First-principles data

Y<sub>8</sub>NSe<sub>3</sub>S<sub>4</sub> (space group R-3m); DFT (r2SCAN); colour CIELAB (L*): 74; colour CIELAB (a*): -1; colour CIELAB (b*): 30; colour CIELAB (C*): 30
WPt<sub>8</sub>Zn<sub>2</sub> (space group C2/m); DFT (r2SCAN); colour CIELAB (L*): 84; colour CIELAB (a*): -1; colour CIELAB (b*): 1; colour CIELAB (C*): 1
YSc<sub>2</sub>AuC (space group P4/mmm); DFT (r2SCAN); colour CIELAB (L*): 71; colour CIELAB (a*): 2; colour CIELAB (b*): -4; colour CIELAB (C*): 4
BaHf2CuAs4 (space group Cmcm); DFT (r2SCAN); colour CIELAB (L*): 73; colour CIELAB (a*): -1; colour CIELAB (b*): 2; colour CIELAB (C*): 2
Cu<sub>2</sub>HgSnTeS<sub>3</sub> (space group Cm); DFT (r2SCAN); colour CIELAB (L*): 61; colour CIELAB (a*): -1; colour CIELAB (b*): 2; colour CIELAB (C*): 2
BaCu5P3 (space group Cmcm); DFT (r2SCAN); colour CIELAB (L*): 68; colour CIELAB (a*): -2; colour CIELAB (b*): -5; colour CIELAB (C*): 5
Zr<sub>6</sub>MoRu<sub>5</sub> (space group Cmmm); DFT (r2SCAN); colour CIELAB (L*): 79; colour CIELAB (a*): 0.00; colour CIELAB (b*): 1; colour CIELAB (C*): 1
RhCuZn4 (space group Cmcm); DFT (r2SCAN); colour CIELAB (L*): 78; colour CIELAB (a*): 4; colour CIELAB (b*): 4; colour CIELAB (C*): 5
Ti<sub>4</sub>AuGaN<sub>2</sub> (space group P-6m2); DFT (r2SCAN); colour CIELAB (L*): 78; colour CIELAB (a*): 0.00; colour CIELAB (b*): 1; colour CIELAB (C*): 1
Rh<sub>2</sub>AuAl<sub>8</sub> (space group C2/m); DFT (r2SCAN); colour CIELAB (L*): 78; colour CIELAB (a*): 0.00; colour CIELAB (b*): -2; colour CIELAB (C*): 2
WRu<sub>3</sub> (space group Pmm2); DFT (r2SCAN); colour CIELAB (L*): 84; colour CIELAB (a*): -1; colour CIELAB (b*): 0.00; colour CIELAB (C*): 1
La<sub>3</sub>Ni<sub>7</sub>Zn<sub>2</sub> (space group R-3m); DFT (r2SCAN); colour CIELAB (L*): 79; colour CIELAB (a*): 3; colour CIELAB (b*): 1; colour CIELAB (C*): 3
Ca2PdGa7 (space group P-4m2); DFT (r2SCAN); colour CIELAB (L*): 81; colour CIELAB (a*): 0.00; colour CIELAB (b*): -2; colour CIELAB (C*): 2
MgNiCu (space group Imma); DFT (r2SCAN); colour CIELAB (L*): 84; colour CIELAB (a*): 1; colour CIELAB (b*): 4; colour CIELAB (C*): 4
Ca<sub>2</sub>Cu<sub>4</sub>GeSi<sub>3</sub> (space group P-4m2); DFT (r2SCAN); colour CIELAB (L*): 78; colour CIELAB (a*): 6; colour CIELAB (b*): 21; colour CIELAB (C*): 21
LaHfNi<sub>2</sub>Si<sub>2</sub> (space group P-3m1); DFT (r2SCAN); colour CIELAB (L*): 72; colour CIELAB (a*): 2; colour CIELAB (b*): -1; colour CIELAB (C*): 2